DFT results

1. Y5Pd4In (P4/mmm), La substituting for Y (14-fold site), 1 in 20: r2SCAN meta-GGA density of states within about 0.4 eV of the Fermi level 0.601 states/eV per atom
2. BaMgAg2In2 (P-3m1): MS-PBEl density of states within about 0.4 eV of the Fermi level 0.461 states/eV per atom
3. Fe2AlGe (P4/mmm): DFT-LDA density of states within about 0.4 eV of the Fermi level 0.878 states/eV per atom, largest spin moment on one atom 0.000 μB
4. Sr4Au5Ge3 (Cm), In substituting for Au (site 4 of 5), 1 in 15: HSE06 hybrid DFT density of states within about 0.4 eV of the Fermi level 0.269 states/eV per atom
5. Sc3PtGa2Al3 (P-62m), Sc_Ga⁰, 27-atom simulation cell: r²SCAN+SOC (remark: doubtful: the average over energy may be far from the value at the Fermi level itself, and can even change the other way) density of states within about 0.4 eV of the Fermi level 0.443 states/eV per atom
6. rock-salt InAs, Ag_In, on 1 of 16 sublattice sites: DFT-LDA density of states within about 0.4 eV of the Fermi level 0.524 states/eV per atom
7. LaCuO3 (R-3c), Ra_La, with 25% radium: DFT (PBEsol) density of states within about 0.4 eV of the Fermi level 0.329 states/eV per atom
8. ScZr4In (C2/m), Nb_Sc, on 1 of 6 sublattice sites: BEEF-vdW density of states within about 0.4 eV of the Fermi level 1.203 states/eV per atom
9. HfNb5C4 (P-1), V_C⁰ (next to 2 Hf and 4 Nb), 30-atom simulation cell: r²SCAN+SOC density of states within about 0.4 eV of the Fermi level 0.473 states/eV per atom
10. In3Te4 (P-43m), Sn_In, on 1 of 12 sublattice sites: r²SCAN+rVV10+SOC density of states within about 0.4 eV of the Fermi level 0.396 states/eV per atom
11. Ti2Ag (I4/mmm), Cd_Ti, with 25% cadmium: r2SCAN meta-GGA density of states within about 0.4 eV of the Fermi level 0.924 states/eV per atom
12. Ti6ZnBi (P-6m2): rSCAN density of states within about 0.4 eV of the Fermi level 1.103 states/eV per atom